Relaxed structures from a DFT study of cleavage through a sheet of Hf on Ir sites in the (111) plane of Ir (Fm-3m); 3.91 Hf per nm² or 1 per 4 primitive cells of the plane, neutral cell, cut between atomic planes 2.22 Å apart

They can include metastable forms, forms that only their symmetry keeps from distorting, and reference structures, such as a clean host or a free molecule. Many lattices were held, and may come from another functional. Learned potentials proposed many of the starting structures, and made any amorphous part.

A slab (1 Hf and 27 Ir atoms), relaxed in r2SCAN with the first 4 atoms held:
28
Lattice="5.4355 0 0 2.7177 4.7073 0 0 0 25.8" pbc="T T F"
Ir 1.36 0.784 12.907
Ir 4.078 0.784 12.907
Ir 2.719 3.138 12.907
Ir 5.436 3.138 12.907
Ir 1.36 0.784 6.301
Ir 4.078 0.786 6.304
Ir 2.721 3.137 6.304
Ir 5.435 3.137 6.304
Ir 2.72 1.569 8.463
Ir 5.435 1.569 8.463
Ir 4.078 3.921 8.463
Ir 6.795 3.922 8.467
Ir 1.36 2.353 10.675
Ir 4.078 2.353 10.683
Ir 2.719 4.707 10.675
Ir 5.437 4.707 10.675
Ir 2.717 1.568 15.141
Ir 5.438 1.568 15.141
Ir 4.078 3.924 15.141
Ir 6.795 3.922 15.089
Ir 0.006 0.003 17.354
Ir 2.713 0.003 17.354
Ir 1.36 2.347 17.354
Ir 4.078 2.353 17.402
Ir 4.078 0.807 19.525
Ir 2.739 3.126 19.525
Ir 5.417 3.126 19.525
Hf 1.36 0.784 19.781

A periodic cell of the crystal with a sheet of the guest (HfIr27), relaxed in r2SCAN:
{"group": "R-3m", "cell": {"a": 5.435, "c": 46.958}, "sites": [["Hf", "3a", 0, 0, 0], ["Ir", "6c", 0, 0, 0.1429], ["Ir", "6c", 0, 0, 0.286], ["Ir", "6c", 0, 0, 0.4303], ["Ir", "9e", 0, 0.5, 0], ["Ir", "18h", 0.0003, 0.5002, 0.4286], ["Ir", "18h", 0.0007, 0.5004, 0.857], ["Ir", "18h", 0.0031, 0.5016, 0.2851]]}
